Calculations on the aqueous cleavage of the Ge-H bond of GeH2(SiH3)-H (a cluster model of SiGe) by OH⁻ (3 further explicit waters, etchant at 1 mol/L, direct path with no adduct) with ωB97M-V/SMD//B3LYP-D4 (remark: this method missed its lab check; ωB97M-V's barriers for Ge and SiGe are far above those from measured etch rates) yield a gas-phase ΔE_el part of the activation Gibbs energy at 25 °C of 36.9 kJ mol⁻¹, a continuum solvation term of the activation Gibbs energy ΔG‡ at 25 °C of 34.8 kJ mol⁻¹, a zero-point energy contribution to the Gibbs free energy of activation at 25 °C of -2.1 kJ mol⁻¹, a thermal enthalpy contribution to the Gibbs free energy of activation at 25 °C of -2.1 kJ mol⁻¹ and an entropic component of the activation free energy (−TΔS, 25 °C) of 53.0 kJ mol⁻¹.
With ωB97M-V/SMD//B3LYP-D4, we obtain for the aqueous cleavage of the Si-Ge bond of SiH2(GeH3)-GeH3 (a cluster model of SiGe) by water (helped by NH3) (3 further explicit waters, etchant at 1 mol/L, direct path with no adduct) (remark: this method missed its lab check; ωB97M-V's barriers for Ge and SiGe are far above those from measured etch rates) a gas-phase ΔE_el part of the activation Gibbs energy at 25 °C of 31.4 kJ mol⁻¹, a continuum solvation term of the activation Gibbs energy ΔG‡ at 25 °C of 4.6 kJ mol⁻¹, a zero-point energy contribution to the Gibbs free energy of activation at 25 °C of -6.9 kJ mol⁻¹, a thermal enthalpy contribution to the Gibbs free energy of activation at 25 °C of 3.6 kJ mol⁻¹ and an entropic component of the activation free energy (−TΔS, 25 °C) of 45.2 kJ mol⁻¹.
Calculations on Ti–N bond cleavage in Ti(OH)₃-NH₂ (a cluster model of the oxidized titanium nitride surface) by F⁻ in aqueous solution (plus 3 explicit H2O, etchant conc. 1 M, route beginning with attachment of the incoming group to the metal) with ωB97M-V/SMD//B3LYP-D4 (remark: this method missed its lab check; the metal has fewer neighbors than in many solids, so may react far more easily than its film; the metal may hold too few waters; ωB97M-V's barriers on metals are below measured ones) yield a gas-phase ΔE_el part of the activation Gibbs energy at 25 °C of -27.6 kJ mol⁻¹, a continuum solvation term of the activation Gibbs energy ΔG‡ at 25 °C of 59.4 kJ mol⁻¹, a zero-point energy contribution to the Gibbs free energy of activation at 25 °C of -5.5 kJ mol⁻¹, a thermal enthalpy contribution to the Gibbs free energy of activation at 25 °C of 0.9 kJ mol⁻¹ and an entropic component of the activation free energy (−TΔS, 25 °C) of -3.7 kJ mol⁻¹.
With ωB97M-V/SMD//B3LYP-D4, we obtain for the aqueous wet-etch step in which water breaks the Ge-H bond of the germanium model cluster Ge(GeH₃)₂F-H (model with 3 extra explicit waters, reacting associatively in pure water) (remark: this method missed its lab check; ωB97M-V's barriers for Ge and SiGe are far above those from measured etch rates) a gas-phase ΔE_el part of the activation Gibbs energy at 25 °C of 141.3 kJ mol⁻¹, a continuum solvation term of the activation Gibbs energy ΔG‡ at 25 °C of -40.6 kJ mol⁻¹, a zero-point energy contribution to the Gibbs free energy of activation at 25 °C of -7.9 kJ mol⁻¹, a thermal enthalpy contribution to the Gibbs free energy of activation at 25 °C of -1.9 kJ mol⁻¹ and an entropic component of the activation free energy (−TΔS, 25 °C) of 49.8 kJ mol⁻¹.
With ωB97M-V/SMD//B3LYP-D4, we obtain for the aqueous cleavage of the Si-H bond of Si(SiH3)3-H (a cluster model of silicon) by water (helped by H3PO4) (3 further explicit waters, etchant at 1 mol/L, direct path with no adduct) (remark: this method missed its lab check) a gas-phase ΔE_el part of the activation Gibbs energy at 25 °C of 86.6 kJ mol⁻¹, a continuum solvation term of the activation Gibbs energy ΔG‡ at 25 °C of 7.2 kJ mol⁻¹, a zero-point energy contribution to the Gibbs free energy of activation at 25 °C of -4.0 kJ mol⁻¹, a thermal enthalpy contribution to the Gibbs free energy of activation at 25 °C of -2.0 kJ mol⁻¹ and an entropic component of the activation free energy (−TΔS, 25 °C) of 60.5 kJ mol⁻¹.
With ωB97M-V/SMD//B3LYP-D4, we obtain for the aqueous cleavage of the Ge-Si bond of GeH3-SiH3 (a cluster model of SiGe) by HF2⁻ (3 further explicit waters, etchant at 1 mol/L, direct path with no adduct) (remark: this method missed its lab check; ωB97M-V's barriers for Ge and SiGe are far above those from measured etch rates) a gas-phase ΔE_el part of the activation Gibbs energy at 25 °C of 72.3 kJ mol⁻¹, a continuum solvation term of the activation Gibbs energy ΔG‡ at 25 °C of 46.3 kJ mol⁻¹, a zero-point energy contribution to the Gibbs free energy of activation at 25 °C of -0.7 kJ mol⁻¹, a thermal enthalpy contribution to the Gibbs free energy of activation at 25 °C of 3.7 kJ mol⁻¹ and an entropic component of the activation free energy (−TΔS, 25 °C) of 40.3 kJ mol⁻¹.
With ωB97M-V/SMD//B3LYP-D4, we obtain for the wet-chemical oxidation of the silicon–germanium bond in SiH₃–GeH₃ (SiGe cluster model) by aqueous peracetic acid (microsolvated by 3 additional waters, 1 mol/L etchant, concerted oxidation) (remark: this method missed its lab check; ωB97M-V's barriers for Ge and SiGe are far above those from measured etch rates) a gas-phase ΔE_el part of the activation Gibbs energy at 25 °C of 103.1 kJ mol⁻¹, a continuum solvation term of the activation Gibbs energy ΔG‡ at 25 °C of -36.6 kJ mol⁻¹, a zero-point energy contribution to the Gibbs free energy of activation at 25 °C of 0.5 kJ mol⁻¹, a thermal enthalpy contribution to the Gibbs free energy of activation at 25 °C of 0.4 kJ mol⁻¹ and an entropic component of the activation free energy (−TΔS, 25 °C) of 47.5 kJ mol⁻¹.
With ωB97M-V/SMD//B3LYP-D4, we obtain for the aqueous oxidation of the Si-H bond of SiH(SiH3)2-H (a cluster model of silicon) by H2O2 with H3O⁺ (extra explicit H2O: 3, etchant: 1 M and preassociated, oxidation: single-step) (remark: this method missed its lab check; probably too high, as this functional overestimates saddles with a long O-O bond) a gas-phase ΔE_el part of the activation Gibbs energy at 25 °C of 43.1 kJ mol⁻¹, a continuum solvation term of the activation Gibbs energy ΔG‡ at 25 °C of 60.0 kJ mol⁻¹, a zero-point energy contribution to the Gibbs free energy of activation at 25 °C of -5.9 kJ mol⁻¹, a thermal enthalpy contribution to the Gibbs free energy of activation at 25 °C of 2.2 kJ mol⁻¹ and an entropic component of the activation free energy (−TΔS, 25 °C) of 45.1 kJ mol⁻¹.
With ωB97M-V/SMD//B3LYP-D4, we obtain for the aqueous cleavage of the Y-O bond of Y(OH)F(H2O)-OY(OH)2(H2O) (a cluster model of Y2O3) by H2O2 (keeping its O-O bond) (3 further explicit waters, etchant at 1 mol/L, a path on which the metal first binds the new group) (remark: this method missed its lab check; the metal has fewer neighbors than in many solids, so may react far more easily than its film; the metal may hold too few waters; ωB97M-V's barriers on metals are below measured ones; forms with a further bridge, which can be much lower, were left out) a gas-phase ΔE_el part of the activation Gibbs energy at 25 °C of 48.2 kJ mol⁻¹, a continuum solvation term of the activation Gibbs energy ΔG‡ at 25 °C of -3.2 kJ mol⁻¹, a zero-point energy contribution to the Gibbs free energy of activation at 25 °C of -4.8 kJ mol⁻¹, a thermal enthalpy contribution to the Gibbs free energy of activation at 25 °C of -2.4 kJ mol⁻¹ and an entropic component of the activation free energy (−TΔS, 25 °C) of 4.2 kJ mol⁻¹.
With ωB97M-V/SMD//B3LYP-D4, we obtain for Ge–H bond scission by HF₂⁻(aq) in the GeH(GeH₃)₂-H cluster model of germanium (2 additional explicit water molecules, 1 M etchant, direct pathway without adduct formation) (remark: this method missed its lab check; ωB97M-V's barriers for Ge and SiGe are far above those from measured etch rates) a gas-phase ΔE_el part of the activation Gibbs energy at 25 °C of 55.0 kJ mol⁻¹, a continuum solvation term of the activation Gibbs energy ΔG‡ at 25 °C of 36.4 kJ mol⁻¹, a zero-point energy contribution to the Gibbs free energy of activation at 25 °C of -3.4 kJ mol⁻¹, a thermal enthalpy contribution to the Gibbs free energy of activation at 25 °C of 5.4 kJ mol⁻¹ and an entropic component of the activation free energy (−TΔS, 25 °C) of 39.6 kJ mol⁻¹.
With ωB97M-V/SMD//B3LYP-D4, we obtain for Si-Si bond cleavage in SiH₂(SiH₃)-SiH₃ (a cluster model of silicon) by F⁻ in aqueous solution (1 further explicit water, etchant at 1 mol/L, associative path) (remark: this method missed its lab check; rough, as its top isn't a saddle; with so few waters the separated reactants lie too high, so the etchant seems too reactive) a gas-phase ΔE_el part of the activation Gibbs energy at 25 °C of -90.6 kJ mol⁻¹, a continuum solvation term of the activation Gibbs energy ΔG‡ at 25 °C of 111.9 kJ mol⁻¹, a zero-point energy contribution to the Gibbs free energy of activation at 25 °C of -0.3 kJ mol⁻¹, a thermal enthalpy contribution to the Gibbs free energy of activation at 25 °C of 3.2 kJ mol⁻¹ and an entropic component of the activation free energy (−TΔS, 25 °C) of 32.8 kJ mol⁻¹.
Calculations on the aqueous Ga–N oxidation reaction between H₂O₂ and the Ga(OH)₂(H₂O)–NH₂ molecular cluster model of GaN (3 more waters included explicitly, 1 mol dm⁻³ etchant, oxidation proceeds stepwise) with ωB97M-V/SMD//B3LYP-D4 (remark: this method missed its lab check; probably too high, as this functional overestimates saddles with a long O-O bond; the metal has fewer neighbors than in many solids, so may react far more easily than its film; the metal may hold too few waters; ωB97M-V's barriers on metals are below measured ones) yield a gas-phase ΔE_el part of the activation Gibbs energy at 25 °C of -0.4 kJ mol⁻¹, a continuum solvation term of the activation Gibbs energy ΔG‡ at 25 °C of 110.6 kJ mol⁻¹, a zero-point energy contribution to the Gibbs free energy of activation at 25 °C of -0.9 kJ mol⁻¹, a thermal enthalpy contribution to the Gibbs free energy of activation at 25 °C of -0.9 kJ mol⁻¹ and an entropic component of the activation free energy (−TΔS, 25 °C) of 53.8 kJ mol⁻¹.
With ωB97M-V/SMD//B3LYP-D4, we obtain for the aqueous oxidation of the Si-P bond of SiH2(OH)-PH2 (a cluster model of phosphorus-doped silicon) by peracetic acid (3 more waters included explicitly, 1 mol dm⁻³ etchant, oxidation proceeds stepwise) (remark: this method missed its lab check; B3LYP-D4 and ωB97M-V disagree, so the saddle may be misplaced) a gas-phase ΔE_el part of the activation Gibbs energy at 25 °C of 32.5 kJ mol⁻¹, a continuum solvation term of the activation Gibbs energy ΔG‡ at 25 °C of 11.5 kJ mol⁻¹, a zero-point energy contribution to the Gibbs free energy of activation at 25 °C of 1.3 kJ mol⁻¹, a thermal enthalpy contribution to the Gibbs free energy of activation at 25 °C of 1.3 kJ mol⁻¹ and an entropic component of the activation free energy (−TΔS, 25 °C) of 46.9 kJ mol⁻¹.
Calculations on the aqueous cleavage of the Ti-N bond of Ti(OH)3-NHTi(OH)3 (a cluster model of the oxidised surface of a nitride of Ti) by acetic acid (plus 3 explicit H2O, etchant conc. 1 M, route beginning with attachment of the incoming group to the metal) with ωB97M-V/SMD//B3LYP-D4 (remark: this method missed its lab check; a lower path may exist; the metal has fewer neighbors than in many solids, so may react far more easily than its film; the metal may hold too few waters; ωB97M-V's barriers on metals are below measured ones; forms with a further bridge, which can be much lower, were left out) yield a gas-phase ΔE_el part of the activation Gibbs energy at 25 °C of 22.7 kJ mol⁻¹, a continuum solvation term of the activation Gibbs energy ΔG‡ at 25 °C of 9.2 kJ mol⁻¹, a zero-point energy contribution to the Gibbs free energy of activation at 25 °C of -10.3 kJ mol⁻¹, a thermal enthalpy contribution to the Gibbs free energy of activation at 25 °C of 1.8 kJ mol⁻¹ and an entropic component of the activation free energy (−TΔS, 25 °C) of -4.8 kJ mol⁻¹.
With ωB97M-V/SMD//B3LYP-D4, we obtain for the aqueous cleavage of the Si-N bond of SiCl(OH)2-NHSiH3 (a cluster model of nitride with leftover Cl) by water (helped by H3PO4) (associative pathway, 3 additional explicit waters, etchant concentration 1 mol/L) (remark: this method missed its lab check; ωB97M-V's Si-N barriers are far below those from measured etch rates) a gas-phase ΔE_el part of the activation Gibbs energy at 25 °C of -63.4 kJ mol⁻¹, a continuum solvation term of the activation Gibbs energy ΔG‡ at 25 °C of 47.7 kJ mol⁻¹, a zero-point energy contribution to the Gibbs free energy of activation at 25 °C of 3.9 kJ mol⁻¹, a thermal enthalpy contribution to the Gibbs free energy of activation at 25 °C of -4.2 kJ mol⁻¹ and an entropic component of the activation free energy (−TΔS, 25 °C) of 65.0 kJ mol⁻¹.
With ωB97M-V/SMD//B3LYP-D4, we obtain for OH⁻-mediated Ge–S bond scission in the GeS₂ model cluster GeH₂(OH)-SGeH₃ in water (associative pathway, 3 additional explicit waters, etchant concentration 1 mol/L) (remark: this method missed its lab check) a gas-phase ΔE_el part of the activation Gibbs energy at 25 °C of -87.1 kJ mol⁻¹, a continuum solvation term of the activation Gibbs energy ΔG‡ at 25 °C of 66.6 kJ mol⁻¹, a zero-point energy contribution to the Gibbs free energy of activation at 25 °C of 4.0 kJ mol⁻¹, a thermal enthalpy contribution to the Gibbs free energy of activation at 25 °C of -2.7 kJ mol⁻¹ and an entropic component of the activation free energy (−TΔS, 25 °C) of 59.5 kJ mol⁻¹.